Computed values

At the r2SCAN+rVV10, under hydrostatic pressure level, Ra3Ba5Pb4 (space group Pm) shows a hydrostatic bulk modulus of 19 GPa.
According to r2SCAN+rVV10, under hydrostatic pressure, BaGe2S5 (space group Cm) has a hydrostatic bulk modulus of 32 GPa.
According to r2SCAN, under hydrostatic pressure, Al3LiP2S2 (space group Pmc21) has a hydrostatic bulk modulus of 63 GPa.
At the r2SCAN+rVV10, under hydrostatic pressure level, antifluorite Na2Se shows a hydrostatic bulk modulus of 27 GPa.